bare (110) face of tungsten, reaction Hf(NMe2)4 → C8H23HfN4* + H* (by C-H scission; Hf(NMe2)4 = tetrakis(dimethylamido)hafnium) at a full inhibitor layer of aniline (bound by aniline → C6H6N* + ½ H2; 2.0 per nm²), slab cell with a surface area of 1.48 nm²
functional: r2SCAN+rVV10
Bader net atomic charge of the reacting W at the saddle point: 0.20 e
Bader net atomic charge of the reacting C at the saddle point: 0.23 e
Bader net atomic charge of the reacting H at the saddle point: -0.20 e